tetragonal Sc$_{6}$InAgZn$_{4}$ (I4/mmm) | DFT-r2SCAN | calculated density 5.382 g cm⁻³ | average distance from each atom to its closest neighbor 2.904 Å | lattice parameter a 4.765 Å | cell length c 20.49 Å | mean radius of the first coordination shell around the scandium site 3.091 Å
trigonal Ga$_{2}$AlN$_{3}$ (P$\bar{3}$m1) | DFT-PBEsol | calculated density 6.383 g cm⁻³ | average distance from each atom to its closest neighbor 2.072 Å | lattice parameter a 2.945 Å | cell length c 7.218 Å | average of the 6 shortest interatomic distances from the Ga site 2.101 Å